Simulation summary

Calculations on AlN(10-10), with one NH2 on each top Al and one H on each top N, after replacing 1.1 NH2 per nm² by Cl (0.93 nm² cell) with HSE06//r2SCAN+rVV10 yield an E_VBM − E_vac for the upper half of the slab of -6.25 eV and a local LUMO energy in the slab's upper half (vacuum level as zero) of -1.11 eV.
Calculations on bare m-HfO2(001) + 0.9 HBr(ads)/nm² in a rearranged geometry (1.05 nm² cell) with r2SCAN+rVV10 yield an E_VBM − E_vac for the upper half of the slab of -7.74 eV and a local LUMO energy in the slab's upper half (vacuum level as zero) of -2.89 eV.
Calculations on β-Si3N4(0001) carrying NH2 at 6.0 per nm² and NH at 6.0 per nm², with 0.7 NH2 per nm² converted to Br (1.50 nm² cell) with HSE06//r2SCAN+rVV10 yield an E_VBM − E_vac for the upper half of the slab of -5.31 eV and a local LUMO energy in the slab's upper half (vacuum level as zero) of -0.72 eV.
Calculations on Si0.5Ge0.5(100)-(2×1), with one H on each dimer atom (1.23 nm² cell) with HSE06//r2SCAN+rVV10 (remark: one random arrangement of the alloy) yield an E_VBM − E_vac for the upper half of the slab of -5.24 eV and a local LUMO energy in the slab's upper half (vacuum level as zero) of -3.40 eV.
Calculations on hydroxylated rutile SnO2(110), with 4.7 terminal OH and 4.7 bridging OH per nm², after replacing 0.8 OH per nm² by Cl (1.29 nm² cell) with r2SCAN+rVV10 (remark: sensitive to the slab's thickness) yield an E_VBM − E_vac for the upper half of the slab of -7.60 eV and a local LUMO energy in the slab's upper half (vacuum level as zero) of -5.40 eV.
Calculations on initially bare wurtzite ZnO(10-10) with 6.0 × 10¹⁴ O cm⁻² each replaced by 2 Cl (1.34 nm² cell) with r2SCAN+rVV10 yield an E_VBM − E_vac for the upper half of the slab of -7.51 eV and a local LUMO energy in the slab's upper half (vacuum level as zero) of -4.65 eV.
With HSE06//r2SCAN+rVV10, we obtain for a rearranged form of amorphous InGaZnO4 with OH, after adsorbing 1.7 HCl per nm² (1.16 nm² cell) (remark: a rebuilt layer, which a real surface needn't reach; one patch of a glass that a learned potential made) an E_VBM − E_vac for the upper half of the slab of -7.83 eV and a local LUMO energy in the slab's upper half (vacuum level as zero) of -4.33 eV.
With r2SCAN+rVV10, we obtain for the F-capped α-cristobalite SiO2 (101) facet (4.9 F per nm²) further modified by swapping out single O atoms for 2 F each at a density of 1.2 swaps per nm² (1.63 nm² cell) an E_VBM − E_vac for the upper half of the slab of -9.51 eV and a local LUMO energy in the slab's upper half (vacuum level as zero) of -2.37 eV.
Calculations on reconstructed fluorinated β-Ga2O3(010) with terminal and bridging F after adsorption of 1.5 HF/nm² (1.37 nm² cell) with r2SCAN+rVV10 (remark: a rebuilt layer, which a real surface needn't reach) yield an E_VBM − E_vac for the upper half of the slab of -9.22 eV and a local LUMO energy in the slab's upper half (vacuum level as zero) of -5.86 eV.
With r2SCAN+rVV10, we obtain for (0001)-oriented GaN with OH (θ = 0.75) and H2O (θ = 0.25) on separate top Ga atoms, after Br-for-OH substitution at an areal density of 2.9 × 10¹⁴ cm⁻² (1.05 nm² cell) (remark: a rebuilt layer, which a real surface needn't reach; the polar slab has an unscreened field; the starting surface has a lower form) an E_VBM − E_vac for the upper half of the slab of -6.73 eV and a local LUMO energy in the slab's upper half (vacuum level as zero) of -3.52 eV.
Calculations on the previously adsorbate-free (110) face of InP loaded with 4.1 HBr per square nanometer (1.47 nm² cell) with r2SCAN+rVV10 (remark: this method missed its lab check on level shifts) yield an E_VBM − E_vac for the upper half of the slab of -6.53 eV and a local LUMO energy in the slab's upper half (vacuum level as zero) of -4.95 eV.
Calculations on initially bare bixbyite In2O3(111), after adsorbing 6.8 HF per nm² (1.78 nm² cell) with HSE06//r2SCAN+rVV10 (remark: a rebuilt layer, which a real surface needn't reach) yield an E_VBM − E_vac for the upper half of the slab of -7.78 eV and a local LUMO energy in the slab's upper half (vacuum level as zero) of -3.99 eV.
Calculations on initially bare rutile TiO2(110), after replacing 2.6 O per nm² by 2 Br each (1.15 nm² cell) with HSE06//r2SCAN+rVV10 (remark: a rebuilt layer, which a real surface needn't reach; sensitive to the slab's thickness) yield an E_VBM − E_vac for the upper half of the slab of -7.88 eV and a local LUMO energy in the slab's upper half (vacuum level as zero) of -5.46 eV.
Calculations on a rearranged form of fluorinated monoclinic ZrO2(-111), with F (1.33 nm² cell) with r2SCAN+rVV10 yield an E_VBM − E_vac for the upper half of the slab of -9.17 eV and a local LUMO energy in the slab's upper half (vacuum level as zero) of -4.47 eV.
With HSE06//r2SCAN+rVV10, we obtain for 4H-SiC(0001), with one H on each top Si atom, after adsorbing 3.1 HF per nm² (0.98 nm² cell) (remark: a rebuilt layer, which a real surface needn't reach; on the hexagonally stacked one of this polytype's two terraces; r2SCAN+rVV10 missed its lab check on level shifts) an E_VBM − E_vac for the upper half of the slab of -6.60 eV and a local LUMO energy in the slab's upper half (vacuum level as zero) of -3.32 eV.
Calculations on HBr/Ge(100) at a coverage of 0.8 HBr per nm², starting from the clean p(2×2) buckled-dimer surface (1.28 nm² cell) with HSE06//r2SCAN+rVV10 (remark: r2SCAN+rVV10 missed its lab check on level shifts) yield an E_VBM − E_vac for the upper half of the slab of -5.36 eV and a local LUMO energy in the slab's upper half (vacuum level as zero) of -4.53 eV.